{"compound": "clean W(110) surface", "system": "reaction SiMe2(NMe2)2 → C6H17N2Si* + H* (by C-H scission; SiMe2(NMe2)2 = bis(dimethylamino)dimethylsilane), 1.13 nm² cell, gas at 10 Pa", "method": "transition-state theory on rev-vdW-DF2//r2SCAN+rVV10", "remark": "this method missed its lab check on sticking probabilities; with estimated vibrations", "activation energy for reaction out of the adsorbed state from the Arrhenius equation at 250 °C [eV]": 0.12, "log10 k_fwd (k_fwd in s⁻¹, adsorbed reactant) at 250 °C": 11.3, "log10 of the backward rate constant (s⁻¹) at 250 °C": 6.1, "lg of the reactive collision probability at the surface at 250 °C": 0.0}
{"compound": "Σ9 (111)/(-1-15)[1-10] asymmetric tilt grain boundary in CsCl-type RhAl", "method": "r²SCAN", "nearest-neighbour Al–Al spacing (minimum) [Å]": 2.65, "minimum Al–Rh separation [Å]": 2.35, "nearest-neighbour Rh–Rh spacing (minimum) [Å]": 2.71}
{"compound": "Si(100) (2×1) reconstructed surface with every dimer atom capped by one H", "system": "SiH4 adsorbed, 1.18 nm² cell, gas at 10 Pa", "method": "transition-state theory on r2SCAN+rVV10", "remark": "not checked against measurements", "log₁₀ of the equilibrium fractional surface coverage of the undissociated molecule at 250 °C, reactions excluded": -8.5}
{"compound": "Si-H scission by F⁻(aq) (SiGe model cluster: Si(GeH3)2(SiH3)-H)", "system": "3 further explicit waters, etchant at 1 mol/L, associative path", "method": "PBE0-D3(BJ)/SMD//B3LYP-D4", "remark": "this method missed its lab check", "Gibbs free energy barrier at 25 °C (largest rise from the reactants or any preceding minimum) [kJ mol⁻¹]": 123.7, "log10(k_Eyring/s⁻¹) per bond at 25 °C with 1 mol/L etchant": -8.9}
{"compound": "reaction NiCp2* + H* → Ni(Cp)* + CpH* on Ni-terminated δ-Ni2Si(100) (axes b < a < c)", "method": "rev-vdW-DF2", "remark": "this method missed its lab check; the path may rise further; only an estimate, as no saddle converged", "E_act vs. separately adsorbed reactants [eV]": 1.24}
{"compound": "A15 Mo3Al", "system": "(001) top surface, current along [100], single crystal with fully diffuse surfaces", "method": "r2SCAN + a Boltzmann size-effect model", "remark": "not checked against measurements; its bulk resistivity comes from a calculation that missed its lab check", "295 K resistivity of a 5 nm-thick film [micro-ohm cm]": 41.8, "295 K resistivity of a 10 nm-thick film [micro-ohm cm]": 31.1, "295 K resistivity of a 20 nm-thick film [micro-ohm cm]": 25.7}
{"compound": "clean (100) surface of TiN", "system": "reaction Mo(cht)(CO)3 → Mo(cht)(CO)2* + CO* (Mo(cht)(CO)3 = tricarbonyl(cycloheptatriene)molybdenum), 1.16 nm² cell", "method": "rev-vdW-DF2//r2SCAN+rVV10", "remark": "r2SCAN+rVV10 missed its lab check on barriers; the adsorbed molecule has a nearly broken bond", "ΔE‡ (from the adsorbed state) [eV]": 1.27}
{"compound": "aqueous complex formation ([Ru(H2O)6]^2+ + C2O4^2- = [Ru(C2O4)(H2O)4] + 2 H2O)", "system": "ligand, in any protonation state: oxalate", "method": "DLPNO-CCSD(T)/CBS//B3LYP-D4 plus ωB97M-V/SMD solvation with no outer waters", "remark": "the same calculation in ωB97M-V/SMD missed its lab check; the method's mean absolute error on like measurements is 9.5 log units", "common logarithm of the equilibrium binding constant at 25 °C": 17.7}
{"compound": "GaAs", "system": "B_Ga defect, neutral, 1e20 defects/cm³", "method": "r2SCAN + T-matrix and Boltzmann transport", "remark": "this method missed its lab check", "k_L (T = 300 K, boundary scattering length 20 nm) [W m⁻¹ K⁻¹]": 5.87, "k_L (T = 300 K, boundary scattering length 100 nm) [W m⁻¹ K⁻¹]": 11.9, "k_L (T = 300 K, boundary scattering length 1000 nm) [W m⁻¹ K⁻¹]": 21.7}
{"compound": "reaction Al(CH3CH(CH2)CH3)3* → Al(CH3CH(CH2)CH3)2* + CH3CH(CH2)CH3* on Al-terminated θ-CuAl2(001) precovered with 1.6 CH3CH(CH2)CH3 per nm²", "system": "1.83 nm² cell", "method": "harmonic transition-state theory on RPBE//rev-vdW-DF2", "remark": "counts from the reactant's rearranged layer; the top may be too high, as its layer is in a higher form than the reactant's; no saddle, as the path falls straight to the products; may be too fast, as any rise to the separated fragments isn't counted", "decadic logarithm of the reactive sticking coefficient at 300 °C in the absence of blocking by the layer": -16.1}
{"compound": "amorphous multicomponent oxide with In, Ga and Zn cations in a mole ratio of 2:1:3", "system": "Zn atom (neighbours O at 1.91, 1.94, 2.00 and 2.03 Å; nearest metal Ga at 2.90 Å; 2.27 Å from the defect) at an O vacancy (charge +2; the missing O was bonded to 1 In and 2 Zn; nearest metals Zn at 2.2 Å, Zn at 2.3 Å, In at 2.4 Å, Zn at 3.1 Å and In at 3.1 Å)", "method": "HSE06 ΔSCF on r2SCAN geometries", "remark": "not checked against measurements; a learned potential made the glass; without the cell's charged background, about 0.2 eV higher per unit of positive charge", "Zn 2p chemical shift in binding energy, referenced to the average of all Zn sites in the defect-free film [eV]": 0.15}
{"compound": "gas-phase dissociative ionization e⁻ + InCl3(py) → InCl2(py)⁺ + Cl + 2 e⁻", "system": "py: pyridine", "method": "B2GP-PLYP-D3(BJ)//ωB97X-D3(BJ)", "remark": "not checked against measurements", "thermochemical threshold at 0 K [eV]": 10.44}